DFT results

A neutral Sb atom on Si's site in clean Si(001)-2×1 at an in-plane strain of +3.0% (2.51 nm² surface cell) was studied in RPBE//r²SCAN+rVV10 (remark: r2SCAN+rVV10 missed its lab check; a bare dimer is flat rather than buckled in some state; a structure isn't fully relaxed; on this stretched face a flat dimer may be lower; the reference has a trapped carrier, so it depends on that one's depth), where its segregation energy to the first (top) atomic layer from the 9th (negative = energetically favored) equals -1.42 eV and its segregation energy to the 3rd atomic layer from the 9th, under a dimer row (negative = energetically favored) equals -0.09 eV.

A neutral S atom on Si's site in clean Si(001)-2×1, strained by −1.5% in its plane (2.29 nm² cell) was studied in HSE06-D3(BJ)//r²SCAN+rVV10 (remark: r2SCAN+rVV10 missed its lab check; its electronic state is in doubt; may include the trapping of the dopant's carrier), where its segregation energy to the first (top) atomic layer from the 9th (negative = energetically favored) equals -3.45 eV, its segregation energy from the ninth to the second atomic layer, negative if favourable equals -1.55 eV, its E_seg(9→3), inter-row site, negative = favourable equals -0.31 eV, its segregation energy to the 3rd atomic layer from the 9th, under a dimer row (negative = energetically favored) equals -1.46 eV, its E_seg(9→4), inter-row site, negative = favourable equals -0.23 eV and its layer-9-to-layer-6 segregation energy, negative values favour segregation equals -0.23 eV.